[r2SCAN+rVV10] Gd substituting for Hf paired with an O vacancy at the 180° domain wall on (010) in polar orthorhombic (Pca2₁) HfO2, with the tetragonal pattern reversed and the polar layers in register, which is locally Pbca, charge +1, defect at (0, 0, 0) and (0.25, -0.25, 0.25) of the non-polar parent's cell, 3-fold O site, one defect per 53 Å² of wall (remark: not checked against measurements; uncorrected for its images' field, which can attract the wall): trapping energy of the defect at the domain wall, positive if attractive = 0.041 eV, abs(ΔE) between the two domains = 0.000 eV
[r2SCAN on r2SCAN+rVV10 geometries] Ga in place of Al at the 180° domain wall on (11-20) in wurtzite AlN, the armchair inversion boundary, charge 0, one defect per 107 Å² of wall (remark: not checked against measurements): trapping energy of the defect at the domain wall, positive if attractive = 0.002 eV, abs(ΔE) between the two domains = 0.000 eV
[HSE06 on r2SCAN+rVV10 geometries] Y in place of Hf at the 180° domain wall on (110) in polar orthorhombic (Pca21) Hf0.5Zr0.5O2, with the tetragonal pattern reversed and the polar layers in register, cations ordered in planes that alternate along c, charge -1, defect at (0, 0, 0) of the non-polar parent's cell, one defect per 74 Å² of wall (remark: not checked against measurements; uncorrected for its images' field, which can attract the wall): trapping energy of the defect at the domain wall, positive if attractive = 0.043 eV, abs(ΔE) between the two domains = 0.001 eV
[LDA on r2SCAN+rVV10 geometries] La in place of Hf paired with a vacancy of O at the 180° domain wall on (110) in polar orthorhombic (Pca21) Hf0.5Zr0.5O2, with the tetragonal pattern reversed and the polar layers in register, cations ordered in planes that alternate along c, charge +1, defect at (0, 0, 0) and (0.25, -0.25, 0.25) of the non-polar parent's cell, 3-fold O site, one defect per 74 Å² of wall (remark: not checked against measurements; the defect changes its form as the wall passes; a layer can be half reversed, so the wall's places are only nominal; uncorrected for its images' field, which can attract the wall): trapping energy of the defect at the domain wall, positive if attractive = 0.972 eV
[PBEsol on r2SCAN+rVV10 geometries] a vacancy of O at the 180° domain wall on (010) in polar orthorhombic (Pca21) ZrO2, with the tetragonal pattern reversed and the polar layers in register, which is locally Pbca, charge 0, defect at (0.25, 0.25, 0.25) of the non-polar parent's cell, 4-fold O site, one defect per 54 Å² of wall (remark: not checked against measurements): trapping energy of the defect at the domain wall, positive if attractive = 0.028 eV, abs(ΔE) between the two domains = 0.000 eV
[PBEsol on r2SCAN+rVV10 geometries] (Mg_Zn)₂ complex at the 180° domain wall lying in the (21-30) plane of wurtzite ZnO, an IDB* with a kink every 2½ cells, whose step moves those kinks, charge 0, defect at (0.333, 0.667, 0) and (-0.333, 0.333, -0.5) of the non-polar parent's cell, one defect per 89 Å² of wall (remark: not checked against measurements): trapping energy of the defect at the domain wall, positive if attractive = 0.022 eV, abs(ΔE) between the two domains = 0.000 eV
[r2SCAN+rVV10] Ta-for-Al substitution at the (21-30) 180° domain wall of wurtzite-structure AlN, an IDB* with a kink every 2½ cells, whose step moves those kinks, charge +2, one defect per 82 Å² of wall (remark: not checked against measurements; uncorrected for its images' field, which can attract the wall): trapping energy of the defect at the domain wall, positive if attractive = 0.098 eV, abs(ΔE) between the two domains = 0.000 eV
[HSE06 on r2SCAN+rVV10 geometries] Si-for-Al substitution at the (21-30) 180° domain wall of wurtzite-structure AlN, an IDB* with a kink every 2½ cells, whose step moves those kinks, at +4% biaxial strain across the polar axis, charge +1, one defect per 83 Å² of wall (remark: not checked against measurements; uncorrected for its images' field, which can attract the wall): trapping energy of the defect at the domain wall, positive if attractive = 0.071 eV, abs(ΔE) between the two domains = 0.000 eV
[PBEsol on r2SCAN+rVV10 geometries] Y-for-Al substitution at the (21-30) 180° domain wall of wurtzite-structure AlN, an IDB* with a kink every 2½ cells, whose step moves those kinks, at -2% biaxial strain across the polar axis, charge 0, one defect per 81 Å² of wall (remark: not checked against measurements; a deeper place may be missing): trapping energy of the defect at the domain wall, positive if attractive = 0.062 eV
[r2SCAN+rVV10] Al in place of Hf paired with a vacancy of O at the 180° domain wall on (010) in polar orthorhombic (Pca21) HfO2, with the tetragonal pattern kept and the polar layers in register, charge +1, defect at (0, 0, 0) and (0.25, -0.25, 0.25) of the non-polar parent's cell, 3-fold O site, one defect per 53 Å² of wall (remark: not checked against measurements; the defect partly reverses its neighbours; the wall slides freely from some places; uncorrected for its images' field, which can attract the wall): trapping energy of the defect at the domain wall, positive if attractive = 0.400 eV
[LDA on r2SCAN+rVV10 geometries] (Sc_Al)₂ complex at the 180° domain wall lying in the (10-10) plane of wurtzite AlN, the zigzag inversion boundary IDB*, charge 0, defect at (0.333, 0.667, 0) and (-0.667, -0.333, 0) of the non-polar parent's cell, one defect per 93 Å² of wall (remark: not checked against measurements): trapping energy of the defect at the domain wall, positive if attractive = 0.079 eV, abs(ΔE) between the two domains = 0.000 eV
[r2SCAN on r2SCAN+rVV10 geometries] a vacancy of N at the 180° domain wall on (10-10) in wurtzite GaN, the zigzag inversion boundary IDB*, charge +1, one defect per 99 Å² of wall (remark: not checked against measurements; uncorrected for its images' field, which can attract the wall): trapping energy of the defect at the domain wall, positive if attractive = 0.255 eV, abs(ΔE) between the two domains = 0.000 eV